First-principles data

alpha-Al2O3 [R-3c], interstitial Ni, charge +1, spin 1/2, about Ci symmetry, nucleus: Ni with 6 O at 2.01 to 2.13 Å and 2 Al at 2.18 Å, part of the defect and with the most spin by r2SCAN on HSE06 geometries (remark: transition-metal guests' couplings missed their lab check; much of the isotropic part may be the PAW potential's error; the orbital term is left out, and may be large) → Fermi contact term for ⁶¹Ni 78.8 MHz
Si, Ni–Se complex (Ni_i–Se_Si), charge +1, spin 1/2, about Cs symmetry, nucleus: Ni with 5 Si at 2.31 to 2.41 Å and 1 Se at 2.43 Å, part of the defect, 4.6 Å from the atom with the most spin by HSE06 (remark: transition-metal guests' couplings missed their lab check; probably depends on the cell's size) → Fermi contact term for ⁶¹Ni -158 MHz, dipolar hyperfine parameter T for ⁶¹Ni (A_∥ = A_iso + 2T) 3.52 MHz
rutile TiO2 [P42/mnm], Ni on Ti's site, charge -2, spin 1, about D2h symmetry, nucleus: Ni with 6 O at 2.04 to 2.05 Å, part of the defect and with the most spin by PBEsol on HSE06 geometries (remark: transition-metal guests' couplings missed their lab check; much of the isotropic part may be the PAW potential's error; the orbital term is left out, and may be large) → Fermi contact term for ⁶¹Ni 55.6 MHz
AlN, substitutional Ni impurity at the Al site, charge 0, spin 3/2, about C3v symmetry, nucleus: Ni with 4 N at 1.93 to 1.95 Å, part of the defect and with the most spin by r2SCAN on HSE06 geometries (remark: transition-metal guests' couplings missed their lab check; much of the isotropic part may be the PAW potential's error; the orbital term is left out, and may be large) → Fermi contact term for ⁶¹Ni 49.7 MHz
diamond (C), substitutional Ni impurity, charge 0, spin 1, about C3v symmetry, nucleus: Ni with 4 C at 1.76 to 1.77 Å, part of the defect and with the most spin by r2SCAN on HSE06 geometries (remark: transition-metal guests' couplings missed their lab check; much of the isotropic part may be the PAW potential's error; the orbital term is left out, and may be large) → Fermi contact term for ⁶¹Ni 21.3 MHz